Computed values

copper cadmium gallium sulfide CuCdGaS₃ (Cc), carriers: holes by HSE06 → hole mass m_h along the lowest-mass direction with the HSE06 hybrid functional 0.37 m₀, largest principal hole effective mass (HSE06) 3.29 m₀, assured HSE06 hole DOS effective mass 1.27 m₀, p-type Fermi surface complexity factor calculated with the HSE06 hybrid functional 1.8, assured N_v*K* for holes (HSE06) 1.8, HSE06 minimum direct VB1–VB2 splitting near the VBM 0.17 eV
MgAg₂GeO₄ (Pc), carriers: holes by HSE06 → hole mass m_h along the lowest-mass direction with the HSE06 hybrid functional 4.71 m₀, largest principal hole effective mass (HSE06) 12.08 m₀, assured HSE06 hole DOS effective mass 5.65 m₀, p-type Fermi surface complexity factor calculated with the HSE06 hybrid functional 1.3, assured N_v*K* for holes (HSE06) 1.3, HSE06 minimum direct VB1–VB2 splitting near the VBM 0.02 eV
Cd₅TeS₄ (I4̄), carriers: holes by HSE06 → hole mass m_h along the lowest-mass direction with the HSE06 hybrid functional 0.98 m₀, largest principal hole effective mass (HSE06) 1.11 m₀, assured HSE06 hole DOS effective mass 0.95 m₀, p-type Fermi surface complexity factor calculated with the HSE06 hybrid functional 0.9, assured N_v*K* for holes (HSE06) 0.9, HSE06 minimum direct VB1–VB2 splitting near the VBM 0.05 eV
α-GaAgO₂, carriers: holes by HSE06 → hole mass m_h along the lowest-mass direction with the HSE06 hybrid functional 0.90 m₀, largest principal hole effective mass (HSE06) 1.07 m₀, assured HSE06 hole DOS effective mass 4.00 m₀, p-type Fermi surface complexity factor calculated with the HSE06 hybrid functional 14.3, assured N_v*K* for holes (HSE06) 11.6, HSE06 minimum direct VB1–VB2 splitting near the VBM 1.08 eV
Ag2HgGeTe3S (P1), carriers: holes by HSE06 → hole mass m_h along the lowest-mass direction with the HSE06 hybrid functional 0.25 m₀, largest principal hole effective mass (HSE06) 1.30 m₀, assured HSE06 hole DOS effective mass 0.48 m₀, p-type Fermi surface complexity factor calculated with the HSE06 hybrid functional 1.1, assured N_v*K* for holes (HSE06) 1.1, HSE06 minimum direct VB1–VB2 splitting near the VBM 0.11 eV
InCuTeS (Cc), carriers: holes by HSE06 → hole mass m_h along the lowest-mass direction with the HSE06 hybrid functional 0.33 m₀, largest principal hole effective mass (HSE06) 1.50 m₀, assured HSE06 hole DOS effective mass 0.62 m₀, p-type Fermi surface complexity factor calculated with the HSE06 hybrid functional 1.0, assured N_v*K* for holes (HSE06) 1.0, HSE06 minimum direct VB1–VB2 splitting near the VBM 0.05 eV
strontium tin selenide SrSn₃Se₄ (R3̄m), carriers: holes by HSE06 → hole mass m_h along the lowest-mass direction with the HSE06 hybrid functional 0.15 m₀, largest principal hole effective mass (HSE06) 0.25 m₀, assured HSE06 hole DOS effective mass 0.16 m₀, p-type Fermi surface complexity factor calculated with the HSE06 hybrid functional 0.9, assured N_v*K* for holes (HSE06) 0.9, HSE06 minimum direct VB1–VB2 splitting near the VBM 1.17 eV
ZnCu₂SiTe₂S₂ (C2), carriers: holes by HSE06 → hole mass m_h along the lowest-mass direction with the HSE06 hybrid functional 0.23 m₀, largest principal hole effective mass (HSE06) 1.63 m₀, assured HSE06 hole DOS effective mass 0.55 m₀, p-type Fermi surface complexity factor calculated with the HSE06 hybrid functional 1.8, assured N_v*K* for holes (HSE06) 1.3, HSE06 minimum direct VB1–VB2 splitting near the VBM 0.21 eV